When the gas-phase reaction Ti(NEt2)4 + H2S → Ti(NEt2)3(SH) + HNEt2 is calculated with ωB97M(2)//PBE0-D3(BJ) (remark: not checked against measurements), the enthalpy change of the reaction at 298 K is -53.0 kJ/mol.
When the gas-phase reaction Zr(NHMe)(OMe)3 → ZrH(OMe)3 + HN=CH2 is calculated with ωB97M-V//PBE0-D3(BJ) (remark: not checked against measurements), the enthalpy change of the reaction at 298 K is 193.2 kJ/mol, the ΔrG (298 K, 1 bar) is 150 kJ/mol, the ΔrG (500 K, 1 bar) is 118 kJ/mol and the ΔrG (700 K, 1 bar) is 86 kJ/mol.
We ran CCSD(T)//PBE0-D3(BJ) on the gas-phase reaction NbHF4 → NbF3 + HF (remark: not checked against measurements; a ground state's spin is unsure) and found that its enthalpy change of the reaction at 298 K is 218.3 kJ/mol.
We ran CCSD(T)//PBE0-D3(BJ) on the gas-phase reaction AlMe2Et → AlHMe2 + C2H4 (remark: not checked against measurements) and found that its enthalpy change of the reaction at 298 K is 115.0 kJ/mol.
We ran ωB97M-V//ωB97X-D3(BJ) on the exchange reaction MoCl5(g) + SiH2I2(g) → MoCl4I(g) + SiH2ClI(g) (remark: not checked against measurements) and found that its ΔH of reaction at 298 K is -23.1 kJ/mol, its Gibbs free energy of reaction at 100 °C and 1 bar is -25.1 kJ/mol, its Gibbs free energy of reaction at 200 °C and 1 bar is -25.6 kJ/mol, its Gibbs free energy of reaction at 300 °C and 1 bar is -26.0 kJ/mol and its Gibbs free energy of reaction at 400 °C and 1 bar is -26.3 kJ/mol.
When the gas-phase reaction Si(CH3)3(N(CH3)2) + SiH(OSiH3)3 → SiH(CH3)3 + Si(OSiH3)3(N(CH3)2) (second reactant: a molecular model of a hydride; surface modeled: silica) is calculated with ωB97M-V//ωB97X-D3(BJ) (remark: not checked against measurements), the ΔH of reaction at 298 K is -19.9 kJ/mol, the Gibbs free energy of reaction at 100 °C and 1 bar is -19.8 kJ/mol, the Gibbs free energy of reaction at 200 °C and 1 bar is -19.6 kJ/mol, the Gibbs free energy of reaction at 300 °C and 1 bar is -19.4 kJ/mol and the Gibbs free energy of reaction at 400 °C and 1 bar is -19.2 kJ/mol.
We ran r2SCAN-D4//PBE0-D3(BJ) on the gas-phase reaction Ni(dmamp)2 + HF → NiF(dmamp) + Hdmamp (dmamp: 1-dimethylamino-2-methyl-2-propoxo) (remark: not checked against measurements; a ground state's spin is unsure; the program warned about an electronic state) and found that its enthalpy change of the reaction at 298 K is 59.1 kJ/mol.
We ran r2SCAN-D4//ωB97X-D3(BJ) on the gas-phase reaction Hf(MeCp)2(CH3)2 + SiH3OH → Hf(OSiH3)(MeCp)(CH3)2 + MeCpH (second reactant: a molecular model of a lone silanol, in its smallest model; surface modeled: silica; MeCpH: 1-methylcyclopentadiene) (remark: not checked against measurements) and found that its ΔH of reaction at 298 K is -16.3 kJ/mol.
We ran r2SCAN+rVV10//PBE0-D3(BJ) on the gas-phase reaction Ir(MeCp)(cod) → IrH(cod) + cyclo[C(CH2)CHCHCHCH] (cod: 1,5-cyclooctadiene) (remark: not checked against measurements) and found that its molar reaction enthalpy at 298 K is 351.9 kJ/mol.
We ran PBE0-D3(BJ)//ωB97X-D3(BJ) on the gas-phase addition VOCl3 + HCl → V(OH)Cl4 (remark: not checked against measurements) and found that its ΔH of reaction at 298 K is 80.0 kJ/mol.
When the gas-phase reaction S(OiPr)2 → SH(OiPr) + Me2CO is calculated with CCSD(T)//PBE0-D3(BJ) (remark: not checked against measurements), the enthalpy change of the reaction at 298 K is 5.0 kJ/mol.
We ran CCSD(T)//PBE0-D3(BJ) on the gas-phase reaction ZrBr4 → ZrBr3 + Br (remark: not checked against measurements) and found that its molar reaction enthalpy at 298 K is 406.3 kJ/mol.